Simulation summary

crystal & symmetry & case & theory & remark & result \\
\hline
Al-O bond breaking by H2O in the water-solvated AlCl₂(H₂O)-OAl(OH)₂(H₂O) cluster model of Al₂O₃ & - & hydrolysis pathway, in pure water, 3 extra water molecules treated explicitly & ωB97M-V/SMD//B3LYP-D4 & this method missed its lab check; includes the metal's uptake of water; the metal may hold too few waters; forms with a further bridge, which can be much lower, were left out & Gibbs energy of the reactant complex relative to the separated reactants (25 °C) -42.2 kJ/mol; Gibbs energy of the transition state relative to the separated reactants (Al-O breaks, 25 °C) 5.4 kJ/mol; Gibbs energy of the product complex relative to the separated reactants (25 °C) -27.5 kJ/mol \\
amorphous InGaZnO_x (In/Ga/Zn molar ratio 1/1/4) & - & O atom (bonded to 4 Zn; 2.57 Å from the defect) at an O vacancy holding one H (charge -1; as H on metal; the missing O was bonded to 1 Ga and 2 Zn; nearest metals Zn at 1.4 Å, Ga at 1.8 Å, Zn at 2.0 Å, Zn at 3.4 Å and In at 3.6 Å) & LAK on r2SCAN geometries & such values missed their lab check; a learned potential made the glass; it may ionize in a larger cell; metals trap two of the electrons, and in HSE06 such forms are almost never as stable as charge +1 & quadrupole coupling C_Q of ¹⁷O -1.20 MHz \\
dissociation of SiH₃Cl* into SiH₃* and Cl* on the Si-terminated (112) surface of tetragonal MoSi₂ precovered with 8.1 Cl atoms/nm² & - & cell cross-section 1.24 nm^2 & r2SCAN+rVV10//rev-vdW-DF2 & the same calculation in rev-vdW-DF2 missed its lab check on clean surfaces' barriers; the surface itself rearranges; the layer has a lower arrangement that the search missed; may include a further rebuilding of the surface & activation barrier from the adsorbed reactant 2.62 eV \\
the aqueous cleavage of the Si-N bond of Si(OH)3-NHSiH3 (a cluster model of silicon nitride) by OH⁻ & - & 2 further explicit waters, etchant at 1 mol/L, associative path & DLPNO-CCSD(T)/CBS//B3LYP-D4 plus ωB97M-V/SMD solvation & this method missed its lab check; the change with temperature is unreliable; ωB97M-V's Si-N barriers are far below those from measured etch rates & log10 of the Eyring rate per bond in s⁻¹ (80 °C, 1 mol/L of etchant) 4.2 \\
Ge-doped ZnO (P63mc, 2.08% of Zn sites substituted, 8.8×10²⁰ cm⁻³) & - & regular array of uncharged dopant atoms, r2SCAN-optimized cell of the undoped host, site point group 3m, spin-orbit effects omitted & r²SCAN & not checked against measurements & Fermi level above the conduction band edge (undoped host with as many electrons in jellium) 1.481 eV \\
reaction Si3H8* → SiH3SiH2* + SiH3* on Ni/Si-terminated NiSi(111) precovered with 1.9 (EtCp) per nm² & - & cell cross-section 1.54 nm^2 & RPBE//rev-vdW-DF2 & the barrier may be too high, as the path starts above the reactants' lowest state; the saddle has no imaginary mode on a rigid slab; an earlier saddle may be higher; the clean surface's value is doubtful; the clean surface's cell may differ in width & energy of the transition state less that on the clean surface, both relative to the gas 0.24 eV \\
freestanding Hf₀.₅Zr₀.₅O₂ membrane with (100) faces and 8 cation layers, derived from the tetragonal P42/nmc polymorph & - & indexing basis (a, b, c) = (3.6, 3.6, 5.2) Å, interleaved Hf and Zr planes, 1×2 surface mesh, both faces bare & r2SCAN+rVV10 & not checked against measurements; it may have no barrier to the lower form; only metastable & mean bond length in cation layer 7 (counted from the face with the higher vacuum level) 2.139 Å; mean bond length in cation layer 8 (counted from the face with the higher vacuum level) 2.115 Å \\
α-quartz SiO2 & P3221 & S on O's site next to Zr on Si's site, in its lowest form at each charge & r²SCAN & not checked against measurements & transition level above valence band (+2/+1) 0.57 eV \\
Si–N scission of a water-solvated silicon nitride cluster (SiF₃-N(SiH₃)₂) by H₃PO₄ in combination with the H₃O⁺ cation & - & 1 M pre-complexed etchant, +3 explicit H2O, associative route & ωB97M-V/C-PCM//B3LYP-D4 & this method missed its lab check; ωB97M-V's Si-N barriers are far below those from measured etch rates & Gibbs energy barrier at 25 °C (largest rise from the reactants or any minimum reached first) 54.0 kJ/mol; log10 of the Eyring rate per bond in s⁻¹ (25 °C, 1 mol/L of preassociated etchant) 3.3 \\
gallium arsenide (GaAs) & - & point defect Au_Ga, charge 0, spin 1, about C3v symmetry, nucleus: Ga with 4 As at 2.43 to 2.45 Å, 4.12 Å from the atom with the most spin, mean of 3 alike & PBEsol on HSE06 geometries & the ground state is unsure; sensitive to the k-mesh; rough, as it's sensitive to the k-mesh; the isotropic part lacks core polarization & isotropic ⁶⁹Ga hyperfine coupling a -10.8 MHz; axial ⁶⁹Ga hyperfine coupling b (A∥ = a + 2b) -0.31 MHz \\
TiAlN₂ & I4₁/amd & point defect Os_Al, alloy with ordered site occupancies & RPBE on r2SCAN geometries & not checked against measurements & solution energy (against bulk Os and bulk Al) 3.77 eV \\
P on Si's site with added H near the interface of SiO2 on Si0.75Ge0.25(001) strained to Si & - & at a depth of 3.5 Å in the Si₀.₇₅Ge₀.₂₅ from interface 1 & TASK & one site in one model; one charge is only metastable; the passivant doesn't stay bonded at the defect; the same calculation in HSE06 missed its lab check & transition level above valence band of Si0.75Ge0.25 (+2/0) -0.10 eV; transition level above valence band of Si0.75Ge0.25 (+1/0) -0.27 eV \\
silicon (Si) & Fd3̄m & Pd_i at the core of the undissociated 60° dislocation, Burgers vector 1/2⟨110⟩, line along ⟨110⟩, glide plane (111), core structure: glide set, with a 5/7 ring and its core atoms paired along the line, one defect per 15.4 Å of line & r²SCAN & this method missed its lab check; the clean dislocation would itself be charged & binding energy to the dislocation (positive if they attract, charge 0) 0.98 eV \\
rhombohedral perovskite lanthanum aluminate & - & Mg_Al–N_O pair, charge +4, C1 symmetry, atom: the defect's N, with 2 O and 2 La as neighbours & r²SCAN & - & on-site force constant (stiffest axis, with all other atoms held) 44.2 eV/Å²; on-site force constant (middle axis, with all other atoms held) 39.6 eV/Å²; on-site force constant (softest axis, with all other atoms held) 15.3 eV/Å² \\
loss of CO from adsorbed Ru(CO)₄, giving Ru(CO)₃* and CO*, on Al-terminated RuAl(100) already carrying 5.6 CH₃ per nm² & - & cell cross-section 1.07 nm^2 & harmonic transition-state theory on RPBE//rev-vdW-DF2 & the layer rearranges into a higher form than its reference, and a lower one may exist; may be too fast, as any rise to the separated fragments isn't counted & log10 of the reaction probability per collision from the gas (300 °C, if the layer doesn't block it) -13.2 \\
H₃O⁺-mediated Si–N hydrolysis in the SiN_x cluster model Si(NH₂)₃-NH₂ in aqueous acid & - & 1 extra explicit H2O, 1 M etchant, associative mechanism & ωB97M-V/C-PCM//B3LYP-D4 & this method missed its lab check; with so few waters the separated reactants lie too high, so the etchant seems too reactive & Gibbs energy of the product complex relative to the separated reactants (25 °C) -174.9 kJ/mol \\
SiH3SiHSiH3 adsorbed on Si-terminated NbSi2(10-12) precovered with 13.7 Si per nm² & - & 1.53 nm² cell & RPBE//rev-vdW-DF2 & the same calculation in rev-vdW-DF2 missed its lab check on clean surfaces; the layer has a lower arrangement that the search missed & formation energy (against SiH4(g) and H2(g)) -0.07 eV \\
[MoO₂(C₆H₄O₂)₂]2− in water & - & octahedral, singlet, ligand bound by 4 phenolic O; ligand, in any protonation state: catecholate & ωB97M-V/SMD//B3LYP-D4 with 12 explicit outer waters & - & total intrinsic atomic orbital charge on the outer waters -0.43 e \\
clean α-Al₂O₃(0001) & - & surface Al atom (bonded to 3 O, and to N of the adsorbate; 0.4 Å above the adsorbate-free surface's top heavy atom) beside intact adsorbed SiH2(NMe2)2, adsorbed at a surface density of 0.73 × 10¹⁴ per cm² & HSE06 ΔSCF on r2SCAN+rVV10 geometries & its lab check passed, but had no case like this; partly dissociated, with a bond stretched by over 18%; a bond of the surface opens & core-level Al 2p3/2 binding-energy shift (relative to the substrate's own line) -0.26 eV \\
pristine Ni(111) & - & ordered monolayer of the carboxylic acid C12H25NO2 (R-COOH → RCOO* + ½ H2, R = 11-aminoundecyl) & BEEF-vdW on rev-vdW-DF2 geometries & not checked against measurements; a small difference, which magnifies errors & reaction energy per added molecule (on going from 3.85 to 4.81 per nm², negative if favourable) -1.4 eV; reaction energy per added molecule (on going from 4.81 to 5.50 per nm², negative if favourable) 0.0 eV \\
amorphous InGaZnO_x (In/Ga/Zn molar ratio 3/2/1) & - & In atom (bonded to 5 O; to 6 O without the defect; 2.46 Å from the defect) at an O vacancy holding one H (charge +1; as H on metal; the missing O was bonded to 1 In, 1 Ga and 2 Zn; nearest metals Ga at 1.9 Å, Zn at 2.3 Å, In at 2.5 Å, Zn at 2.6 Å and Ga at 3.2 Å) & r²SCAN & not checked against measurements; a learned potential made the glass; includes a lasting rearrangement of the glass; without the cell's charged background, about 0.2 eV higher per unit of positive charge; with the core hole its sign may differ & initial-state In 1s binding-energy shift (relative to its element's mean in the defect-free film) -0.04 eV; initial-state In 1s binding-energy shift (relative to the same atom without the defect) 0.26 eV \\
single antimony adatom on a bare MgO(100) surface & - & no reaction with the surface & GGA-PBEsol & the same calculation in r2SCAN+rVV10 missed its lab check & binding energy against the free atom (positive if bound) 0.76 eV \\
amorphous gallium-zinc oxide (5:1 Ga:Zn) & - & O atom (bonded to 3 Ga and 1 Zn; 2.90 Å from the defect) at an O vacancy holding two H (charge +2; as one H on metal and a hydroxyl; the missing O was bonded to 3 Ga; nearest metals Ga at 1.8 Å, Ga at 1.8 Å, Ga at 2.5 Å, Ga at 3.3 Å and Ga at 3.4 Å) & LAK on r2SCAN geometries & such values missed their lab check; a learned potential made the glass & quadrupole coupling C_Q of ¹⁷O -3.09 MHz \\
the gas-phase dissociative electron attachment e⁻ + YCl2(NiPr2) → YCl(NiPr2)⁻ (rearranged) + Cl & - & - & ωB97M-V//ωB97X-D3(BJ) & not checked against measurements & thermochemical threshold energy at 0 K 4.56 eV \\